Relaxed structures from a DFT study of a Ge vacancy near the interface of HfO2/SiO2 on Si0.75Ge0.25(001) strained to Si

They can include metastable forms and reference structures, such as a clean host or a free molecule. Learned potentials proposed many of the starting structures, and made any amorphous part.

A periodic cell (Ge43H8Hf66O260Si200, charge +1, net moment 1 μB), relaxed in HSE06:
577
Lattice="10.8885 10.8885 0 -10.8885 10.8885 0 1.0626 -0.3853 38.1647" pbc="T T T"
O 2.813 13.708 0.126
O -2.572 8.111 0.157
Si -1.398 9.234 0.21
O -7.966 13.337 0.178
Si 4.011 14.812 0.232
O -2.614 19.003 0.159
Si -1.491 20.171 0.233
Si 1.563 1.559 0.257
Si 1.987 7 0.287
Si 4.053 9.35 0.284
Si 1.598 12.648 0.341
Si -6.89 14.588 0.264
Si -3.677 6.954 0.389
O -8.111 8.989 0.388
Si -3.717 17.844 0.409
Si 2.07 18.325 0.437
Si -1.74 3.5 0.5
Si -3.361 12.639 0.478
Si 7.448 12.687 0.502
Si -1.747 14.423 0.493
Si -8.522 10.345 1.223
Si 0.252 8.098 1.508
Ge 2.822 10.933 1.531
Si 3.025 5.401 1.619
Ge -5.301 8.127 1.649
Ge 5.551 8.136 1.647
Si -2.356 10.903 1.644
Si -5.172 13.613 1.608
Si 5.632 13.687 1.618
Si 3.044 16.518 1.605
Si 0.115 19.007 1.58
Ge -2.574 5.342 1.74
Si 8.421 10.922 1.664
Ge -2.625 16.227 1.727
Ge 0.077 2.624 1.758
Ge 0.063 13.642 1.784
H -7.179 11.19 1.914
Si 4.276 12.254 2.929
Ge 1.521 4.13 2.981
Si -1.072 6.745 2.954
Si 1.515 9.502 2.96
Ge -3.854 9.562 2.955
Ge 6.957 9.574 2.998
Si -6.443 12.233 3.016
Ge 1.545 15.154 2.963
Si -1.156 17.611 2.997
Si -3.994 4.084 3.141
Si 4.294 6.727 3.089
Si -6.55 6.784 3.143
Si 1.367 20.341 3.11
Si -1.183 1.251 3.19
Si -1.117 12.159 3.179
Si -3.983 14.938 3.16
Ge -8.007 13.521 4.324
Ge 2.91 13.635 4.325
Si -2.58 2.696 4.434
Si 0.177 5.441 4.433
Ge -2.473 8.104 4.353
Si -7.994 8.162 4.399
Si 2.891 8.154 4.351
Si -5.225 10.832 4.43
Si 5.567 10.913 4.384
Si -2.543 13.565 4.436
Ge -2.54 19.008 4.367
Si -5.247 5.445 4.546
Si -10.721 10.841 4.547
Si 0.258 10.815 4.47
Si -5.275 16.312 4.513
Si 0.173 16.369 4.453
Si 1.549 6.803 5.733
Si 4.24 4.023 5.759
Si -1.184 4.059 5.788
Si -3.854 6.804 5.836
Si 6.996 6.785 5.835
Si -6.627 9.508 5.797
Si -1.143 9.485 5.769
Si 4.252 9.511 5.761
Si 9.682 9.466 5.812
Si -9.331 12.211 5.837
Si -3.901 12.225 5.776
Si 1.578 12.249 5.785
Si 6.944 12.226 5.754
Si -1.171 14.952 5.793
Si 4.238 14.962 5.789
Si 1.538 17.711 5.773
Ge 2.882 5.419 7.136
Ge -2.529 10.844 7.146
Si 0.184 2.708 7.174
Si -2.497 5.44 7.186
Ge 0.173 8.101 7.165
Si -5.244 8.158 7.181
Si 5.622 8.164 7.167
Si -7.943 10.893 7.191
Si 2.941 10.907 7.154
Ge 8.311 10.861 7.153
Ge -5.293 13.56 7.151
Si 0.197 13.589 7.163
Ge 5.588 13.576 7.152
Si -2.507 16.326 7.176
Ge 2.886 16.335 7.168
Ge 0.156 19.004 7.192
Si -1.177 1.334 8.526
Ge -3.914 4.089 8.548
Si -6.589 6.782 8.548
Si 4.291 6.77 8.525
Ge 1.549 9.54 8.533
Si -1.16 12.226 8.526
Ge -3.914 14.975 8.546
Si 1.52 4.076 8.554
Si -1.179 6.768 8.602
Ge -9.345 9.535 8.561
Si -3.895 9.506 8.568
Si 6.97 9.501 8.57
Si -6.615 12.227 8.599
Si 4.269 12.223 8.586
Si 1.522 14.962 8.554
Si -1.193 17.65 8.607
Si 2.926 2.766 9.905
Si 5.605 5.439 9.943
Ge 2.943 8.137 9.941
Si -2.544 8.153 9.947
Si 8.335 8.155 9.945
Si -5.213 10.885 9.942
Si 0.13 10.857 9.912
Si 5.662 10.885 9.942
Si 11.01 10.866 9.918
Ge -2.546 13.552 9.949
Si 2.928 13.649 9.902
Si 0.189 5.42 9.957
Ge -7.939 8.141 9.961
Ge 8.339 13.556 9.954
Si 0.186 16.303 9.955
Si 5.61 16.327 9.952
Si 1.531 1.369 11.131
Si 1.534 12.25 11.128
Si -1.205 4.084 11.286
Si -3.924 6.802 11.283
Si 1.544 6.782 11.328
Si 6.959 6.801 11.279
Si -6.53 9.528 11.29
Si 4.351 9.52 11.284
Si -1.206 14.969 11.284
Si 1.542 17.664 11.329
Si 4.286 4.087 11.357
Si -1.212 9.517 11.352
Si 9.671 9.516 11.351
Si -3.904 12.202 11.401
Si 6.98 12.201 11.399
Si 4.287 14.971 11.358
Ge 0.152 2.631 12.546
Ge -7.949 10.967 12.504
Ge 2.937 10.958 12.503
Ge 0.152 13.513 12.542
Ge -2.579 5.448 12.69
Si 2.96 5.513 12.705
Si 0.188 8.154 12.681
Ge 5.666 8.161 12.75
Ge -2.58 16.337 12.684
Si 2.96 16.397 12.704
Si 0.188 19.043 12.677
Ge -5.217 8.163 12.752
Si -2.568 10.835 12.802
Si 8.318 10.836 12.801
Si -5.247 13.596 12.761
Si 5.641 13.593 12.763
Ge 1.547 4.052 13.879
Si -9.264 9.568 13.869
Si 1.623 9.566 13.874
Ge 1.546 14.935 13.876
Si -1.168 6.824 14.069
Si -6.622 12.197 14.067
Si -1.137 12.177 14.063
Si 4.266 12.19 14.065
Si 9.75 12.178 14.062
Si -1.169 17.712 14.063
Si 4.217 6.891 14.189
Si -3.926 14.969 14.152
Si 6.961 14.967 14.157
Si 4.218 17.78 14.185
Ge -3.869 9.495 14.349
Ge 7.018 9.493 14.346
Si 2.622 2.481 15.229
Si 0.003 5.186 15.22
Si 2.622 13.365 15.227
Si 0.004 16.074 15.215
Si 0.532 0.154 15.294
Si -2.2 2.941 15.314
Si -7.649 8.751 15.345
Si 3.24 8.75 15.349
Si 0.531 11.04 15.298
Si -2.2 13.833 15.309
Si -5.063 5.738 15.45
Si 5.827 5.735 15.449
Si -5.85 10.399 15.385
Si 5.039 10.396 15.386
Si -2.648 7.804 15.632
Si 8.241 7.803 15.627
O 1.546 1.359 15.723
O 1.546 12.245 15.725
O -1.098 4.077 15.772
O -1.098 14.968 15.769
O -3.834 6.721 15.882
O 7.054 6.72 15.88
H 0.766 5.793 16.329
H 0.767 16.684 16.322
O 3.047 3.279 16.573
O -2.736 13.071 16.648
O 3.049 14.165 16.568
O 0.295 10.227 16.703
O 8.157 13.065 16.654
O 0.296 21.115 16.699
O 2.468 8.638 16.821
H -5.609 10.826 16.793
H 5.284 10.827 16.792
O 2.468 19.527 16.817
O 5.114 5.379 16.867
O 5.105 16.281 16.867
O -1.997 8.049 17.12
O -1.994 18.936 17.115
Si 1.271 9.35 17.679
Si 1.271 20.239 17.675
O 6.477 14.437 18.038
Si 2.583 3.366 18.119
Si 2.583 14.251 18.114
O -4.418 14.419 18.056
O 1.065 3.972 18.231
O -0.855 5.899 18.162
Si -3.031 13.592 18.151
Si 7.854 13.597 18.153
O 1.066 14.858 18.227
O -0.85 16.787 18.16
Si 5.311 4.632 18.277
Si 5.308 15.525 18.273
Si -1.104 7.486 18.362
O 0.327 8.235 18.369
Si -1.102 18.372 18.358
O 0.327 19.125 18.366
O -1.665 3.459 18.629
O -1.665 14.348 18.626
O -8.226 12.778 18.738
O 2.662 12.774 18.733
O 3.822 4.198 18.781
Si -0.39 4.477 18.805
O -8.935 10.254 18.829
O 1.952 10.252 18.834
O 3.822 15.082 18.777
Si -0.388 15.364 18.804
O -3.421 12.371 19.106
O 7.444 12.391 19.119
O -4.958 5.559 19.448
O 5.941 5.558 19.446
Si -8.838 11.633 19.678
Si 2.052 11.633 19.678
O -1.872 7.74 19.792
O -1.874 18.624 19.786
O 0.549 1.253 20.044
O 0.55 12.144 20.045
O -4.227 10.07 20.129
O 6.654 10.075 20.131
O -0.18 4.71 20.375
Si -3.362 11.43 20.403
Si 7.518 11.435 20.406
O -0.176 15.596 20.374
O -1.771 11.141 20.614
O 9.111 11.144 20.598
Si -4.52 5.184 20.964
O -7.975 11.459 21.024
O 2.915 11.464 21.024
Si -4.51 16.075 20.963
Si -0.513 1.025 21.211
O -3.078 4.533 21.242
Si -0.506 11.916 21.218
O -3.069 15.422 21.246
Si -1.699 7.984 21.389
Si -1.692 18.872 21.381
Hf -4.9 8.794 21.453
Hf 5.993 8.796 21.458
O 5.267 15.048 21.601
O -5.617 15.055 21.596
O -4.527 6.657 21.661
O 6.373 6.66 21.659
O 3.239 5.766 21.83
O -0.542 8.946 21.781
O -3.831 12.104 21.783
O 7.059 12.098 21.795
O 3.244 16.651 21.84
O -0.528 19.83 21.759
Hf -1.19 4.459 21.985
O 4.148 8.233 22.032
Hf -1.18 15.351 21.989
O -0.868 2.41 22.052
O -6.742 8.232 22.06
O -0.859 13.301 22.059
O -1.582 6.571 22.231
O -3.049 8.554 22.197
O 7.852 8.557 22.196
O -1.572 17.462 22.23
O 2.845 3.154 22.328
O 1.553 7.715 22.309
O 2.843 14.04 22.334
O 1.551 18.591 22.318
Si 3.88 4.376 22.353
Si 3.879 15.259 22.364
O 0.137 0.276 22.493
Si 3.012 7.197 22.528
O 0.154 11.171 22.498
Si 3.01 18.077 22.544
O -5.481 10.262 22.728
O 5.412 10.26 22.739
Hf -7.762 11.928 22.934
Hf 3.128 11.931 22.933
O 0.377 4.811 23.301
Hf 0.697 9.243 23.29
O 0.384 15.695 23.316
Hf 0.691 20.126 23.288
O -8.305 9.962 23.442
O 2.594 9.966 23.446
Hf -3.326 6.634 23.485
Hf -3.313 17.529 23.483
Hf -4.316 11.744 23.672
Hf 6.571 11.741 23.684
O -6.003 12.833 23.721
O 4.883 12.829 23.732
O 1.573 1.826 23.871
O 1.584 12.715 23.892
O 3.835 4.606 24.007
O -4.433 5.011 23.992
O 3.833 15.487 24.02
O -4.422 15.905 23.985
Hf -0.463 1.548 24.104
O -2.046 4.869 24.105
Hf -0.453 12.441 24.114
O -2.038 15.759 24.108
O 3.346 7.219 24.201
O -5.018 7.609 24.211
O 5.876 7.614 24.199
O -2.486 12.878 24.159
O 8.396 12.879 24.161
O 3.341 18.097 24.216
Hf 1.833 3.837 24.325
Hf -6.45 9.195 24.277
Hf 4.441 9.2 24.287
Hf 1.836 14.725 24.347
O 0.567 7.838 24.819
O 0.569 18.722 24.823
Hf -0.47 6.041 24.877
O -2.167 7.448 24.931
O -0.245 10.624 24.899
O 10.629 10.616 24.889
Hf -0.467 16.928 24.893
O -2.165 18.333 24.944
O -4.676 10.164 25.042
Hf 5.036 5.925 25.144
O 6.214 10.162 25.058
O -7.186 11.233 25.21
O 3.707 11.229 25.233
Hf -3.393 14.502 25.171
Hf 7.49 14.503 25.175
Hf 5.029 16.811 25.162
O 0.107 3.074 25.409
O 0.115 13.958 25.43
O 1.369 5.492 25.605
O 1.37 16.38 25.625
O -4.321 12.574 25.676
O 6.565 12.574 25.688
Hf -6.359 13.093 25.849
Hf 4.529 13.085 25.866
O 2.705 3.015 26.041
O 2.708 13.908 26.072
O -5.307 14.906 26.089
O 5.577 14.903 26.105
Hf 2.15 7.324 26.164
O -7.19 8.786 26.18
O 3.704 8.779 26.184
Hf 2.15 18.211 26.181
O -4.194 6.276 26.485
O 6.692 6.283 26.49
O 3.748 6.032 26.662
O -2.28 9.785 26.673
O 8.607 9.769 26.681
O 3.751 16.926 26.692
O -1.105 6.008 26.756
O -1.102 16.9 26.772
Hf -2.587 7.591 26.926
Hf 8.3 7.586 26.942
Hf -0.361 10.438 26.95
Hf 10.524 10.44 26.941
Hf -4.064 10.662 26.896
Hf 6.827 10.652 26.915
O 1.445 0.785 27
O 1.281 9.131 27.03
Hf -7.879 10.488 27.048
O 1.46 11.673 27.036
O 1.269 20.016 27.031
O -2.908 3.763 27.07
Hf 3.019 10.478 27.07
O -2.906 14.653 27.066
O -0.97 1.467 27.192
O -0.952 12.355 27.212
Hf 0.929 2.724 27.307
Hf 0.945 13.613 27.335
O -6.206 11.806 27.491
O 4.683 11.805 27.514
O -4.382 8.83 27.687
O 6.502 8.835 27.727
Hf -4.385 4.927 28.054
Hf -4.377 15.824 28.053
O 1.933 6.904 28.22
O -0.911 7.948 28.167
O 1.935 17.804 28.244
O -0.92 18.825 28.199
O -3.629 12.049 28.324
O 7.254 12.038 28.343
O -0.507 3.927 28.352
O -0.505 14.815 28.368
O 2.242 3.79 28.467
Hf -2.015 13.4 28.533
Hf 8.867 13.398 28.53
O 2.234 14.702 28.512
Hf 3.378 5.476 28.641
O -5.977 14.591 28.628
O 4.899 14.589 28.646
O -2.865 6.187 28.696
Hf 3.374 16.379 28.689
O -2.863 17.066 28.71
Hf -0.934 5.872 28.892
Hf -0.93 16.758 28.916
O -5.662 6.41 29.01
O 5.212 6.412 29.004
O -8.139 9.745 29.015
O 2.776 9.719 29.032
O -0.261 10.337 29.032
O 10.611 10.341 29.023
Hf 0.836 8.519 29.129
Hf 0.819 19.412 29.141
Hf -5.283 12.795 29.346
Hf 5.586 12.784 29.36
O 0.909 1.88 29.499
Hf -5.092 8.345 29.513
O 0.93 12.778 29.542
Hf 5.769 8.344 29.554
O -3.588 14.364 29.57
O 7.292 14.362 29.565
O -5.468 10.503 29.77
O 5.398 10.492 29.813
O -7.149 12.421 30.039
O 3.73 12.412 30.08
Hf 2.346 2.975 30.347
O 0.17 6.952 30.268
O 0.176 17.834 30.292
O -1.622 12.767 30.425
O 9.259 12.771 30.425
Hf 2.362 13.884 30.395
O 2.88 5.113 30.524
O -3.481 8.244 30.503
O 7.384 8.215 30.535
Hf -7.266 10.398 30.629
O 2.907 16.012 30.586
Hf 3.605 10.371 30.683
Hf 0.013 11.384 30.737
Hf 10.881 11.388 30.731
O -1.351 4.659 30.902
O -1.326 15.545 30.94
O -6.471 8.498 30.989
O 0.922 9.366 31.04
O 0.876 20.26 31.049
O 4.415 8.488 31.064
O -5.025 13.386 31.405
O 5.85 13.401 31.408
Hf 7.925 14.135 31.548
Hf -2.947 14.132 31.554
O 1.941 0.886 31.72
O 1.059 3.693 31.815
O 1.956 11.738 31.775
O 1.082 14.585 31.872
Si -0.31 4.503 32.113
Si -3.16 8.429 32.07
Si 7.724 8.415 32.098
O 3.515 3.401 32.206
O -3.813 4.934 32.234
Si -0.288 15.394 32.157
O -3.808 15.81 32.245
Hf 0.28 7.873 32.289
O 3.511 14.292 32.269
Hf 0.282 18.758 32.307
O 2.402 7.218 32.421
O -1.709 7.866 32.356
O -0.999 10.987 32.43
O 9.883 11.009 32.442
O 2.414 18.111 32.406
O -1.708 18.743 32.372
O -3.421 9.97 32.455
O 7.474 9.96 32.47
Hf 2.51 5.191 32.596
Si -6.058 13.5 32.663
Si 4.838 13.496 32.684
Hf 2.541 16.1 32.691
O 0.349 5.817 32.765
O -7.669 9.868 32.761
O -3.059 12.605 32.804
O 7.806 12.605 32.794
O 0.374 16.703 32.827
O -4.377 7.606 32.869
O 6.52 7.598 32.919
O 3.232 9.845 32.872
Hf -6.789 7.994 33.023
O -6.644 12.027 33.039
O 4.747 5.958 33.102
Hf 4.064 7.952 33.121
Si -2.468 11.14 33.071
Si 8.41 11.147 33.079
Si -8.148 11.375 33.097
O 4.263 12.019 33.061
O 4.742 16.869 33.103
O -1.125 3.586 33.217
Si 6.394 5.949 33.245
Si -4.5 5.961 33.232
Si 2.759 11.365 33.158
O -1.109 14.477 33.254
O -5.477 14.194 34.024
O 5.443 14.214 34.02
O 0.312 8.71 34.095
O 0.308 19.594 34.118
O 1.9 0.765 34.411
O 1.934 11.668 34.476
O 2.443 5.18 34.56
O -3.692 5.872 34.645
O -2.61 10.932 34.693
O 8.248 10.956 34.702
O 2.573 16.276 34.676
O -3.675 16.735 34.655
Si -0.917 3.423 34.87
Si -0.899 14.304 34.903
O 3.467 18.756 34.899
O 3.428 7.589 34.981
O 0.607 2.866 35.211
O 0.639 13.78 35.239
O -1.256 4.897 35.42
O -1.613 7.455 35.411
O -2.073 13.354 35.441
O 8.79 13.383 35.425
O -1.577 18.314 35.446
Si 1.929 1.925 35.544
O 3.468 2.478 35.499
Si -0.115 8.121 35.52
O 3.483 13.441 35.499
Si -5.795 13.619 35.527
Si 5.109 13.694 35.539
O -1.252 15.768 35.469
Si -2.392 6.055 35.605
Si 2.448 6.425 35.583
O -4.686 12.417 35.639
Si 1.963 12.84 35.597
Si -2.388 16.929 35.63
Si 2.582 17.592 35.617
Si -0.105 19.031 35.559
Si -3.075 12.096 35.702
Si 7.795 12.126 35.713
O 6.187 12.467 35.683
O 0.947 6.961 35.879
O 1.039 17.964 35.972
O -0.062 9.176 36.789
O -5.516 14.549 36.841
O 5.421 14.689 36.795
O -0.119 20.109 36.816
O 1.817 1.212 36.997
O 2.838 5.826 37.05
O -3.01 5.958 37.104
O 1.873 12.146 37.056
O -3.042 16.852 37.115
O 3.208 17.336 37.102
H 5.772 9.515 37.235
O -2.786 11.624 37.213
O 8.1 11.652 37.22
H -0.194 3.563 37.347
H -0.184 14.496 37.351
O 4.008 7.855 38.003
